Calculations on an Re atom occupying an Ta site in amorphous Ta$_4$N (mean over sites) with RPBE on r²SCAN geometries (remark: not checked against measurements; a learned potential made the glass; sites were chosen for an easy hop of the host's atom) yield an energy barrier for hopping into an adjacent Ta vacancy of 1.55 eV.
With hybrid DFT (HSE06), we obtain for F on O's site next to Ti on Ga's site in beta-Ga2O3 in C2/m (charge +1, spin 1/2, on the O site with 3 Ga at a mean 1.91 Å and the Ga site with 6 O at a mean 2.00 Å, about C1 symmetry, nucleus: Ga with 4 O at 1.82 to 1.87 Å, 3.39 Å from the atom with the most spin) (remark: the isotropic part lacks core polarization) a Fermi contact term for ⁶⁹Ga of 20.7 MHz and a ⁶⁹Ga anisotropic hyperfine parameter b (A∥ = a + 2b) of 0.93 MHz.